Calculated properties

| compound | system | theory | minimum adsorbate–surface H–Ir distance [Å] |
|---|---|---|---|
| atomic H adsorbed on Ir(111) precovered with 5.6 CO per nm² | 1.61 nm² cell | rev-vdW-DF2 | 1.60 |